Calculated properties

formula  space group  functional  result  measured
NiPd₆Au₂  C2/m, #12  r2SCAN meta-GGA  plasma frequency ωp 4.32 eV; rms Fermi velocity ⟨v_F²⟩^(1/2) 3.96 ×10⁵ m/s; product of electrical resistivity ρ and carrier mean free path λ 14.9 ×10⁻¹⁶ Ω m²; minimum plasma energy ħω_p 3.97 eV; largest intraband plasma frequency 4.87 eV; resistivity–mean free path product along the best axis 12.7 ×10⁻¹⁶ Ω m²  -
Bi₂MgRhO₆  P2₁/c, #14  r2SCAN meta-GGA  E_form -1.50 eV per atom  -
BiGa₂BO₆  C2/c, #15  r2SCAN meta-GGA  E_form -1.96 eV per atom  -
calcite CaCO₃  -  r2SCAN shifted to the HSE06 gap  n⊥c (λ = 589 nm) 1.68; c-axis refractive index at 589 nm 1.51  refractive index 1.6544 (calcite, at 656.3 nm, in the basal plane, 291 K), refractive index 1.486 (calcite, single crystal, at 630 nm, along c)